First-principles data

[B2GP-PLYP-D3(BJ)//ωB97X-D3(BJ)] gaseous CoCp(CO)(NCMe), name: (acetonitrile)(carbonyl)(cyclopentadienyl)cobalt (remark: not checked against measurements; spin-contaminated): vertical photodetachment energy of the anion (loosely associated fragments) = 1.55 eV
[HSE06 ΔSCF on r2SCAN+rVV10 geometries] hydroxylated wurtzite ZnO(10-10), with 3.0 terminal OH, 3.0 bridging OH and 3.0 H2O per nm², surface O atom (bonded to H and 3 Zn; donating an H bond to O; 1.6 Å below the adsorbate-free surface's top heavy atom) beside reacted EtSH (split into C2H5S (on Zn) and H2O (with OH from the slab, with no bond to the surface)), coverage 0.75 per nm² (remark: its lab check passed, but had no case like this; other products may be lower): O 1s binding energy (referenced to the vacuum level of the adsorbate-free surface, calibrated to one measured line) = 536.58 eV, XPS chemical shift of O 1s from the substrate component = 1.63 eV
[HSE06 hybrid DFT] monoclinic ZrO₂, Vac_O–Ge_Zr pair, charge -1, spin 1/2, on the O site with 3 Zr at a mean 2.09 Å, about C1 symmetry, nucleus: O with 1 Ge at 1.88 Å and 2 Zr at 2.05 to 2.16 Å, 1.88 Å from the atom with the most spin: site-projected net spin of p character (PAW sphere) = 0.021 electrons
[r2SCAN meta-GGA] amorphous In-Ga-Zn oxide (In:Ga:Zn = 2:3:1), In atom (bonded to 6 O; 2.67 Å from the defect) at an O vacancy holding two H (charge +2; as one H on metal and a hydroxyl; the missing O was bonded to 1 In, 2 Ga and 1 Zn; nearest metals Ga at 1.8 Å, Ga at 2.3 Å, In at 2.4 Å, Zn at 2.8 Å and Ga at 3.4 Å) (remark: not checked against measurements; a learned potential made the glass; without the cell's charged background, about 0.2 eV higher per unit of positive charge; with the core hole its sign may differ): initial-state indium 1s core-electron binding energy minus its mean value in the film without defects = 0.24 eV, initial-state chemical shift of the In 1s XPS binding energy from the same atom's defect-free value = 0.40 eV
[transition-state theory on r2SCAN+rVV10] aminated monoclinic HfO2(001), with 3.8 bridging NH2 and 3.8 bridging OH per nm², reaction N-H* + SiH3(NiPr2) → N-SiH3* + HNiPr2 (first ligand exchange), 1.06 nm² cell (remark: this method missed its lab check on barriers; the products lie above the transition state): log10 surface reaction rate constant (s⁻¹, from the adsorbed state, 100 °C) = -0.3, log10 surface reaction rate constant (s⁻¹, from the adsorbed state, 200 °C) = 2.3, log10 surface reaction rate constant (s⁻¹, from the adsorbed state, 300 °C) = 3.9, log10 surface reaction rate constant (s⁻¹, from the adsorbed state, 400 °C) = 5.1
[HSE06 hybrid DFT] N dopant at the O site of amorphous Ga-Zn-O with cation ratio Ga:Zn = 2:1, mean of 6 sites, 3 Ga neighbours of the replaced O (remark: a learned potential made the glass; not checked against measurements, and a related check on crystals missed): (−1/+1) transition level above the valence band = 1.50 eV
[HSE06 hybrid DFT] C_O-H complex near the a-Al₂O₃/a-InGa₃Zn₂O₈ interface, 1.0 Å into the a-InGa₃Zn₂O₈ from interface 1 (remark: one site in one model; a metastable level; the passivant doesn't stay bonded at the defect; includes a wider rearrangement of the stack; an unsure charge correction; its depth differs with its charge; this method missed its lab check): Fermi level above the amorphous InGa₃Zn₂O₈ VBM at which charge states +6 and +5 have equal formation energy = 1.59 eV
[r2SCAN meta-GGA] amorphous InGaZnO_x (In/Ga/Zn molar ratio 1/1/2), O atom (neighbours Zn at 1.91 Å (which has 4 O), Zn at 2.05 Å (5 O), In at 2.16 Å (5 O), In at 2.42 Å (5 O); 2.99 Å from the defect) at an O vacancy holding two H (charge 0; as two H on metals; the missing O was bonded to 2 In and 2 Zn; nearest metals Zn at 1.8 Å, In at 2.2 Å, In at 2.4 Å, Zn at 2.6 Å and Ga at 3.3 Å) (remark: such values missed their lab check; a learned potential made the glass): ¹⁷O C_Q = 1.12 MHz, quadrupole asymmetry parameter η = 0.49
[HSE06 on r2SCAN geometries] amorphous indium zinc oxide with an atomic In:Zn ratio of 5:1, H atom (neighbours In at 1.86 Å (which has 4 O), In at 2.04 Å (5 O); nearest O at 2.61 and 2.65 Å) at an O vacancy holding two H (charge +2; as one H on metal and a hydroxyl; the missing O was bonded to 3 In; nearest metals In at 2.0 Å, In at 2.1 Å, In at 2.3 Å, Zn at 3.4 Å and In at 3.6 Å) (remark: such values missed their lab check, which had only other elements; a learned potential made the glass): electric quadrupole coupling constant C_Q of the ²H nucleus = 0.063 MHz, quadrupole asymmetry parameter η = 0.11
[rev-vdW-DF2] reaction Co(tmeda)Cl2* → CoCl2* + tmeda* on Si-terminated CoSi2(111) precovered with 6.1 I per nm², 1.49 nm² cell, tmeda: tetramethylethylenediamine (remark: the layer rearranges into a higher form than its reference, and a lower one may exist; the search may have missed a lower arrangement of the layer; getting through the layer probably has a higher barrier): breaking Co-N bond distance at the TS = 2.93 Å, ν_imag of the transition state (magnitude, slab frozen) = 42 cm^-1, Q_ads^TS (Bader, net) = -0.71 e, change in forward activation energy on including zero-point energy = -0.10 eV
[rev-vdW-DF2] clean tungsten (110) surface, ordered monolayer of the thiol C11H25NS (R-SH → RS* + ½ H2, R = 11-aminoundecyl), 3.54 molecules/nm², 1 per cell: N_gauche in the tails = 0 per cell, average number of bonds formed with the substrate = 3 per molecule, average S–W bond length (molecule–surface) = 2.48 Å
[HSE06 on r2SCAN geometries] amorphous InGaZnO_x (In/Ga/Zn molar ratio 1/2/1), In atom (bonded to 5 O; 3.55 Å from the defect) at an O vacancy with one H 3.9 Å away (charge -1; as H on metal; the missing O was bonded to 1 In, 2 Ga and 1 Zn; the metals nearest to the vacant site are Ga at 1.8 Å, In at 2.0 Å, In at 2.2 Å, Zn at 2.5 Å and In at 3.2 Å) (remark: such values missed their lab check, which had only other elements; a learned potential made the glass; the structure isn't a minimum in HSE06; metals trap two of the electrons, and in HSE06 such forms are almost never as stable as charge +1): ¹¹⁵In NQCC (C_Q) = 330 MHz